## Co₇Ni₂ [P3̄1m, trigonal], (101̄1) facet, 9.4 Å thick film
r2SCAN results
surface formation energy: 2.7 J/m2

## Cr₃Sn [Pm3̄n, cubic]
MACE-MPA-0 (machine-learned potential) results
volume: 14 A^3/atom

## rhombohedral Al4C3 [R-3m], Bi substituting for Al (site 1 of 2), 1 in 28
DD-r2SCANH results
calculated largest Eg near the Fermi energy: 1.828 eV
calculated energy gap between occupied and unoccupied states: 0.391 eV
experiment: undoped Al4C3 (R-3m): band gap 3.0 eV (approximate value)

## CoFe₂Mn₂ [Fmmm, orthorhombic]
PBEsol results
net magnetic moment μ: 1.6 Bohr magnetons per atom

## AgInMgSe₃ [Cm, monoclinic], (010) facet, 4.2 Å thick film
LAK results
remark: doubtful: it includes the strain energy of another functional's geometry
surface formation energy: 0.4 J/m2

## LaNi2Al3 [P6/mmm], neutral Al-on-Ni antisite, 54-atom cell
r2SCAN+rVV10 results
density of states within about 0.4 eV of the Fermi energy: 0.568 states/eV per atom

## FeGa₅ [I4/mcm, tetragonal], Si dopant on a Ga site (2-fold site), 1 of 20 replaced
r2SCAN results
density of states within about 0.4 eV of the Fermi energy: 0.453 states/eV per atom
spin polarisation near the Fermi level: -39.64 %
largest local spin magnetic moment μ_spin: 1.361 μ_B

## Al₂SeSi [I4̄2d, tetragonal], (110) facet, 8.0 Å thick film
MS-PBEl results
remark: doubtful: it includes the strain energy of another functional's geometry
surface formation energy: 0.7 J/m2

## Cd₅HgSe₅Te [Cm, monoclinic], Ag dopant on a Cd site (site 5 of 5), 1 of 15 replaced
HSE06 results
calculated largest Eg near the Fermi energy: 0.987 eV
calculated energy gap between occupied and unoccupied states: 0.000 eV

## Sc5CN4 [I4/m], (110) surface, 10.1 Å film
MACE-MPA-0 (machine-learned potential) results
surface formation energy: 1.8 J/m2

## IrPZr₂ [P2₁/m, monoclinic]
PBEsol results
density of states within about 0.2 eV of the Fermi energy: 0.731 states/eV per atom

## MoTa₃W₂ [Cmmm, orthorhombic], neutral W vacancy defect (site 3 of 3), 36 atoms per supercell
r2SCAN results
density of states within about 0.4 eV of the Fermi energy: 0.767 states/eV per atom

## BiHO₆Se₂ [Cc, monoclinic], 2D slab, 2L
LDA results
hole effective mass (harmonic mean over directions): 2.511 m₀

## CoIn₈ [P31m, trigonal]
PBEsol results
density of states within about 0.4 eV of the Fermi energy: 0.491 states/eV per atom

## GeLaRu [P4/nmm, tetragonal], (100) facet, 12.9 Å thick film
PET-OMat-S (machine-learned potential) results
surface formation energy: 1.1 J/m2

## CSi₈Sn [R3m, rhombohedral]
PET-MAD-S 1.6 (machine-learned potential) results
modulus of rigidity (Hill average): 48.03 GPa
modulus of elasticity (Hill average): 122.0 GPa
Hill-averaged Poisson ratio: 0.270
empirically predicted hardness HV: 7.252 GPa
longitudinal wave velocity of the polycrystalline aggregate: 7.067 km s⁻¹
transverse wave speed cT in a polycrystalline solid: 3.970 km s⁻¹

## Pb2SSe [P4/nmm], neutral Se-on-S antisite, 32-atom cell, from the pure elements
PBEsol results
ΔEf: 0.0 eV

## CaMg₁₄Zr [P4/mmm, tetragonal], neutral Zr-on-Mg antisite (site 4 of 5), 32 atoms per supercell
r2SCAN+rVV10 results
density of states within about 0.4 eV of the Fermi energy: 0.561 states/eV per atom

## LaNbMnGe2 [I-4m2], (100) surface, 4.0 Å film
PBEsol+DMFT results
maximum dynamically screened moment of a d shell in the paramagnetic state: 2.049 μ_B
maximum instantaneous local moment of a d shell: 2.760 μ_B

## O₇SSn₄ [R3, rhombohedral]
SevenNet-0 (machine-learned potential) results
volume: 13 A^3/atom

## Pd₂Sc₃ [P4/mbm, tetragonal]
r2SCAN results
calculated band-gap energy: 0.0 eV

## AlCuSSe [Cc, monoclinic], (010) facet, 11.5 Å thick film
HLE16 results
calculated band-gap energy: 2.6 eV

## C₅Hf₃Ta₂ [C2/m, monoclinic], neutral Hf-on-Ta antisite, 30 atoms per supercell
LDA results
density of states within about 0.4 eV of the Fermi energy: 0.245 states/eV per atom

## Br₆Li₂Pd [P3̄1m, trigonal]
vdW-DF2 results
bulk elastic modulus: 15 GPa